Simulation summary

Calculations on an In atom (bonded to 5 O; 3.62 Å from the defect) at interstitial H (charge +1; as a hydroxyl; nearest metals In at 2.5 Å, In at 2.7 Å, In at 2.7 Å, Ga at 2.7 Å and Ga at 2.8 Å) in InGaZnO4 in the amorphous phase with LAK on r²SCAN geometries (remark: such values missed their lab check, which had only other elements; a learned potential made the glass) yield a quadrupole coupling C_Q of ¹¹⁵In of 203 MHz.